First-principles data

When the (001) surface of NbNi2 (I4/mmm) (11.7 Å film) is calculated with PBEsol, the work function is 5.14 eV.